Simulation summary

Task: estimate the r2SCAN with HSE06 band edges result for cerium replacing calcium (CeCa) in CaO (quicklime) (remark: further charges may be stable).
Answer: unpaired electron count at charge +2 0.00 and unpaired electron count at charge +1 1

Task: estimate the r2SCAN+rVV10 with HSE06 band edges result for lanthanum replacing zinc (LaZn) in ZnTe (zinc telluride) (remark: further charges may be stable).
Answer: unpaired electron count at charge +1 0.00 and unpaired electron count at charge 0 1

Task: estimate the r2SCAN with HSE06 band edges result for Ba vacancy in BaTi4O9 in Pmmn.
Answer: unpaired electron count at charge +4 0.00, unpaired electron count at charge +3 1, unpaired electron count at charge +2 2, unpaired electron count at charge +1 1, unpaired electron count at charge 0 0.00 and unpaired electron count at charge -2 0.00

Q: What does r2SCAN with HSE06 band edges give for a silicon monovacancy (VSi) in Cd2GeSiP4 in I-4?
A: The unpaired electron count at charge +2 is 0.00, the unpaired electron count at charge +1 is 1, the unpaired electron count at charge 0 is 0.00, the unpaired electron count at charge -1 is 1, the unpaired electron count at charge -2 is 0.00 and the unpaired electron count at charge -4 is 0.00.

Q: What does r2SCAN+rVV10 with HSE06 band edges give for Li on Cd's site in Cd2ZnSe3 in Imm2 (remark: further charges may be stable)?
A: The unpaired electron count at charge 0 is 1 and the unpaired electron count at charge -1 is 0.00.

Task: estimate the r2SCAN with HSE06 band edges result for an oxygen monovacancy (VO) in CoNbO4 in C2/m (Wyckoff site 4i, x = 0.26, y = 0, z = 0.64) (remark: further charges may be stable).
Answer: unpaired electron count at charge +1 1 and unpaired electron count at charge 0 0.00

Q: What does r2SCAN with HSE06 band edges give for Mn on Al's site in Ca3Al2Si3O12 in Ia-3d?
A: The unpaired electron count at charge +1 is 3, the unpaired electron count at charge 0 is 4 and the unpaired electron count at charge -1 is 5.

Q: What does r2SCAN with HSE06 band edges give for La vacancy in LaBiO4 in C2/c (remark: further charges may be stable)?
A: The unpaired electron count at charge +3 is 0.00, the unpaired electron count at charge +1 is 2, the unpaired electron count at charge -1 is 0.00 and the unpaired electron count at charge -3 is 0.00.

Q: What does r2SCAN with HSE06 band edges give for aluminum replacing titanium (AlTi) in Sr4Zr3TiO12 in P-1 (remark: further charges may be stable)?
A: The unpaired electron count at charge +1 is 0.00, the unpaired electron count at charge 0 is 1 and the unpaired electron count at charge -1 is 0.00.

Task: estimate the r2SCAN with HSE06 band edges result for silicon replacing aluminum (SiAl) in mullite-type Bi2Al4O9 (4h site at (0.15, 0.66, 0.5)) (remark: further charges may be stable).
Answer: unpaired electron count at charge +1 0.00 and unpaired electron count at charge 0 1

Task: estimate the r2SCAN+rVV10 with HSE06 band edges result for titanium replacing aluminum (TiAl) in Al2Se3 (aluminum selenide) in Cc (crystallographic site 4a located at 0.03, 0.25, 0.5).
Answer: unpaired electron count at charge +1 0.00, unpaired electron count at charge 0 1 and unpaired electron count at charge -1 2

Q: What does r2SCAN with HSE06 band edges give for a scandium-on-strontium antisite (ScSr) in SrSc2F8 in C2/m (remark: further charges may be stable)?
A: The unpaired electron count at charge +1 is 0.00 and the unpaired electron count at charge 0 is 1.

Task: estimate the r2SCAN with HSE06 band edges result for Be on B's site in H-LaBO3 in P21/m.
Answer: unpaired electron count at charge +1 0.00, unpaired electron count at charge 0 1 and unpaired electron count at charge -1 0.00

Task: estimate the r2SCAN+rVV10 with HSE06 band edges result for an oxygen monovacancy (VO) in C6H3Cl2OTl in P21/c.
Answer: unpaired electron count at charge +1 1, unpaired electron count at charge 0 0.00 and unpaired electron count at charge -1 1

Q: What does r2SCAN+rVV10 with HSE06 band edges give for oxygen replacing bismuth (OBi) in SrCa2BiN in P4/mmm?
A: The unpaired electron count at charge +1 is 0.00 and the unpaired electron count at charge 0 is 1.

Q: What does r2SCAN+rVV10 with HSE06 band edges give for a bismuth monovacancy (VBi) in Sr4BiI5 in C2/m (remark: further charges may be stable)?
A: The unpaired electron count at charge +2 is 1 and the unpaired electron count at charge +1 is 0.00.

Q: What does r2SCAN with HSE06 band edges give for sulfur replacing nitrogen (SN) in Si2ON2 (disilicon dinitride oxide) in Cmc21?
A: The unpaired electron count at charge +1 is 0.00, the unpaired electron count at charge -1 is 0.00, the unpaired electron count at charge -2 is 1 and the unpaired electron count at charge -3 is 0.00.

Q: What does r2SCAN with HSE06 band edges give for the oxygen self-interstitial (O_{i}) in BaPdTeO6 in P312?
A: The unpaired electron count at charge +1 is 1 and the unpaired electron count at charge 0 is 0.00.

Q: What does r2SCAN with HSE06 band edges give for nitrogen replacing sulfur (NS) in Cu3PS4 (copper thiophosphate) in Pmn21 (crystallographic site 2a located at 0, 0.14, 0.62)?
A: The unpaired electron count at charge 0 is 1 and the unpaired electron count at charge -1 is 0.00.

Q: What does r2SCAN with HSE06 band edges give for magnesium replacing gallium (MgGa) in GaAl4P5 in Imm2 (remark: further charges may be stable)?
A: The unpaired electron count at charge 0 is 1 and the unpaired electron count at charge -1 is 0.00.

Q: What does r2SCAN+rVV10 with HSE06 band edges give for the sulfur self-interstitial (S_{i}) in Cd4SeS3 in Pmn21?
A: The unpaired electron count at charge +2 is 0.00, the unpaired electron count at charge +1 is 1 and the unpaired electron count at charge 0 is 0.00.

Task: estimate the r2SCAN with HSE06 band edges result for an oxygen monovacancy (VO) in weberite-type Y3TaO7 in C2221 (Wyckoff 8c, x = 0.18, y = 0.37, z = 0.54) (remark: further charges may be stable).
Answer: unpaired electron count at charge +2 0.00, unpaired electron count at charge -1 1 and unpaired electron count at charge -2 0.00

Q: What does r2SCAN with HSE06 band edges give for Ge vacancy in Sr5Ge2N6 in C2/c?
A: The unpaired electron count at charge +2 is 0.00, the unpaired electron count at charge 0 is 0.00, the unpaired electron count at charge -1 is 1, the unpaired electron count at charge -2 is 0.00 and the unpaired electron count at charge -4 is 0.00.

Q: What does r2SCAN with HSE06 band edges give for carbon replacing nitrogen (CN) in Zn2SnSiN4 in Pmn21 (crystallographic site 4b, atomic coordinates (0.22, 0.82, 0.89))?
A: The unpaired electron count at charge 0 is 1 and the unpaired electron count at charge -1 is 0.00.